{"formula": "monoclinic YSc5N6", "sg": "C2/m, monoclinic", "case": "substitutional promethium on the yttrium site (Pm(Y)), at the chemical potential limit most favorable to the defect", "xc": "r2SCAN with HSE06 band edges", "formation energy at the VBM for charge state 0 [eV]": 0.69}